DD-RSH-CAM predicts that Cd5SSe4 [R3m] has a theoretical smallest direct gap of 1.903 eV.
DFT (LDA) gives Si3C [C2/m] (ε_biax = +0.75% in the (001) plane) a volume of 14.6 Å³/atom.
DFT (r2SCAN) gives Mg2Zn2SSe3 [R3m] (lattice parameters set to Cd2Zn2SSe3 values) (remark: without LO-TO splitting) a highest zone-center phonon frequency of 348 cm-1.
DFT (r2SCAN) predicts that TiV2SiC4 [P3m1] has a density of 4.070 g/cm³, a mean distance to the nearest neighbour of 1.928 Å, a lattice constant a of 3.183 Å, a lattice constant c of 10.50 Å and a mean distance from the V site to its 4 nearest neighbours of 1.946 Å.
PET-MAD-S 1.6 (machine-learned potential) gives BaZn2GaGe [I-4m2] a volume of 21.8 Å³/atom.
PET-OMat-S (machine-learned potential) predicts that MgSbS2I [C2/m] has a bulk modulus of 27 GPa.
PET-MAD-S 1.6 (machine-learned potential) predicts that Zr2PtCuAl4 [Amm2] (remark: without LO-TO splitting) has a highest zone-center phonon frequency of 420 cm-1.
rVV10 gives BiInSb2S6 [Cm] (at 2 GPa) a theoretical smallest direct gap of 0.794 eV.